formula & system & method & remark & lower limit of log10 of the uptake rate on TiN(100) over that on Si3N4 (250 °C) & lower limit of log10 of the uptake rate on TiN(100) over that on Si3N4 (350 °C) & upper limit of log10 of the uptake rate on TiN(100) over that on Si3N4 (250 °C) & upper limit of log10 of the uptake rate on TiN(100) over that on Si3N4 (350 °C) \\
\hline
clean TiN(100) versus NH2/NH-terminated amorphous Si3N4 (4.3 and 4.3 nm⁻², respectively) & initial uptake of tricarbonyl(2,3-dimethylbutadiene)ruthenium after the inhibitor acetylacetone (enol) (100 Pa; a layer with a one-molecule gap in each cell wherever it stays), precursor partial pressure 10 Pa & transition-state theory on rev-vdW-DF2//r2SCAN+rVV10 (no better than guessing on published processes) & this method missed its lab check on sticking probabilities; first steps on ideal surfaces, not a film's selectivity; one patch of a glass that a learned potential made; the limits are for a further step that takes 1 s or no time; the slab has a lower form; this approach missed its lab check on selectivity; uptake on TiN(100) may be too low & -5.7 & -7.3 & -2.9 & -2.8 \\